Simulation summary

Calculations on the (110) surface of La2OSe2 (Cmc21) (8.0 Å film) with PBEsol+D3(BJ) (remark: doubtful: it includes the strain energy of another functional's geometry) yield a surface formation energy of 1.39 J m-2. Calculations on La$_6$GeTe$_3$S$_2$ (#12) with GGA-PBEsol yield a density of states within about 0.4 eV of the Fermi energy of 0.478 states/eV per atom, a polycrystalline shear modulus in the Voigt-Reuss-Hill approximation of 35.18 GPa, an E$_{Hill}$ of 89.98 GPa, a Poisson's ratio ν$_H$ in the Hill approximation of 0.279, a polycrystalline longitudinal sound velocity of 4.237 km s⁻¹ and a S-wave velocity of the polycrystalline material of 2.347 km s⁻¹. With vdW-DF, we obtain for a (100)-oriented SnNi$_2$Zr$_2$ surface (#136) (10.5 Å thick layer) a work function of 3.21 eV. With BLYP, we obtain for a (001)-oriented InLa$_2$ surface (#62) (4.9 Å thick layer) (remark: doubtful: it includes the strain energy of another functional's geometry) a surface formation energy of 0.64 J m-2.